## GaP containing 1.2×10¹⁶ magnesium atoms/cm³ at a strain of +0.43%
VASP (r2SCAN) results
binding energy Eb: 46.3 meV
root-mean-square radius: 2.44 nm
carrier freeze-out temperature: 115 K